First-principles data

We ran ωB97M-V without VV10//ωB97X-D3(BJ) on gaseous VEt4 (name: tetraethylvanadium) and found that its dipole moment μ is 0.00 D.
When gaseous Sc(NMe2)3 (name: tris(dimethylamido)scandium) is calculated with ωB97M-V without VV10//ωB97X-D3(BJ), the dipole moment μ is 0.01 D.
We ran ωB97X-D3(BJ) on gaseous CH3Si(CH3)2SiHCl2 and found that its μ is 2.87 D.
When gaseous Ta(NH2)2Br3 is calculated with ωB97X-D3(BJ), the μ is 2.57 D.
When gaseous quartet Rh((CH3)3CNH)F5 is calculated with ωB97X-D3(BJ) (remark: a species has a lower, rearranged form; a species is a high-lying quartet, not what would really form), the μ is 8.23 D.
When gaseous Ir(OH)3F3 is calculated with ωB97X-D3(BJ), the μ is 2.13 D.
We ran ωB97X-D3(BJ) on gaseous ScCl2F and found that its μ is 0.47 D.
We ran ωB97M-V without VV10//ωB97X-D3(BJ) on gaseous TaCl4(Me-amd) (name: tetrachloro(N,N'-dimethylacetamidinato)tantalum) and found that its dipole moment μ is 6.88 D.
We ran rev-vdW-DF2 on gaseous Ti2(hmds)2(C3H9NSi)2(NMe2)2 (C3H9NSi has SMILES C[Si](C)(C)[N-2]) (from the crystal with space group C2/c, 2 formula units per primitive cell) and found that its μ is 0.00 D, its average titanium–nitrogen bond length is 1.939 angstrom and its average distance between bridged Ti atoms is 2.829 angstrom.
We ran rev-vdW-DF2 on gaseous Cd2(C7H14NS2)4 (C7H14NS2 has SMILES CC(C)N(C(=S)[S-])C(C)C) (from the crystal with space group P21/c, 2 formula units per primitive cell) and found that its μ is 0.00 D, its lowest normal-mode frequency (harmonic) is 7 cm⁻¹ and its average cadmium–sulfur bond length is 2.647 angstrom.
When gaseous Cu(CH3O)(dmap) (dmap: 1-dimethylamino-2-propoxide) is calculated with ωB97X-D3(BJ), the μ is 5.45 D.
When gaseous MnCp(CO)2(NCMe) (name: (acetonitrile)dicarbonyl(cyclopentadienyl)manganese) is calculated with ωB97M-V without VV10//ωB97X-D3(BJ), the dipole moment μ is 6.15 D.